Within r2SCAN ΔSCF, antisite indium on the arsenic sublattice (InAs) in CuAu-type InGaAs₂ (In and Ga in alternate (001) planes (the real alloy is mostly random), charge 0, atom: In with 2 Ga at 2.53 Å and 2 In at 2.86 Å, part of the defect) (remark: such values missed their lab check, which had only other elements; one k-point can split like atoms by about 0.3 eV) is found to have an initial-state part of the In 3d shift (relative to the perfect crystal) of -0.18 eV.